Calculations on a neutral Rh-on-Pd antisite (next to 6 Pd and 6 Rh) in Rh2Pd7 (P-31m) (27-atom cell) with r2SCAN+SOC yield a near-Fermi-level density of states (DOS, window half-width ≈ 0.4 eV) of 1.676 states/eV per atom.
With vdW-DF, we obtain for tetragonal La$_2$PdZnAs$_2$O$_2$ (P$\bar{4}$m2) a near-Fermi-level density of states (DOS, window half-width ≈ 0.4 eV) of 0.395 states/eV per atom.